Computed values

compound & case & functional & remark & result \\
\hline
Rh(cod)Cp adsorbed on Rh(111) precovered with 1.3 (Cp) per nm² & 1.57 nm² cell, cod: 1,5-cyclooctadiene & rev-vdW-DF2 & this method missed its lab check on clean surfaces & formation energy (against Rh(cod)Cp(g)) -1.18 eV; change in E$_{ads}$ with respect to the pristine surface (positive = less strongly bound) 0.36 eV \\
cyclo[CCCHCHCH] adsorbed on Si-terminated ZrSi2(021) (axes c < a < b) & - & optB88-vdW//rev-vdW-DF2 & the same calculation in rev-vdW-DF2 missed its lab check & reaction energy of formation from gaseous CH$_{4}$ and gaseous H$_{2}$ 5.27 eV \\